Simulation summary

crystal, symmetry, case, method, remark, result, measured
ordered Hf0.5Zr0.5O2, "Pc, no. 7", "(010) surface plane, t_film = 15.2 Å", HSE06@PBE, -, calculated minimum direct band gap 5.234 eV, -
ordered HfS0.5Se0.5Te, "P3m1, no. 156", "neutral vacancy on the S sublattice (V_S), 24-atom simulation cell, with respect to the elemental phases", PBE+D3(BJ), -, ΔE_f 4.5 eV, -
AgBiO2, C2/m, "(010) surface, 7.1 Å film", DFT (PBEsol), -, specific surface energy 0.3 J/m2, -
cubic GaN, -, "(110) surface plane, t_film = 8.0 Å", HSE06@PBE, -, ionization potential (IP) 6.6 eV, GaN (P63mc): ionisation energy 7.5 eV (p-type; sum of electron affinity and band gap)
ordered SrAl0.5In0.5Sn, "P63mc, no. 186", -, PET-MAD-S 1.6 (machine-learned potential), -, "Voigt–Reuss–Hill shear modulus 24.58 GPa; E_VRH 60.79 GPa; largest normal-mode wavenumber at the simulation cell's Brillouin-zone center 262.1 cm-1; ΔE_mix vs. P63/mmc SrInSn and P63/mmc SrAlSn 9.294 meV atom⁻¹; Poisson's ratio (Hill) 0.236; speed of sound (longitudinal, polycrystalline) 3.749 km/s", -
PdSe2, Pa-3, -, DFT (PBE), -, lattice constant a 6.268 Å; theoretical density 7.132 g cm⁻³; average nearest-neighbor distance 2.502 Å; minimum nearest-neighbour distance 2.439 Å, "PdSe2 (distorted pyrite-type orthorhombic, Pbca): density 6.77 g/cm³"
ordered Hf0.75Zr0.25O2, "I-42m, no. 121", "neutral Li interstitial (Li_i), periodic cell with 24 atoms", LAK, -, net spin magnetization integrated over the cell 1 μ_B; maximum spin magnetic moment on a single atom 0.701 μ_B, -
Au, -, "(110)-oriented film, ~9 Å thick", DFT (PBEsol), doubtful, average nearest-neighbor distance 2.822 Å; separation of the outermost nuclei along the surface normal 7.042 Å, -
C11b WSi2, -, "(001) surface plane, t_film = 15.6 Å", DFT (PBEsol), -, specific surface energy 2.8 J/m2, -
ordered Sn0.5Ge0.5O2, "I-4m2, no. 119", "(100) surface plane, t_film = 3.9 Å", DFT (r2SCAN), -, electron affinity χ 5.1 eV, -
InGaMgO4, "R3m, no. 160", "(11-20) surface plane, t_film = 5.0 Å", PBE0, -, calculated minimum direct band gap 3.862 eV, -
TiNiSi4, "R-3m, no. 166", "(11-20) surface plane, t_film = 3.6 Å", DFT (PBEsol), -, specific surface energy 1.6 J/m2, -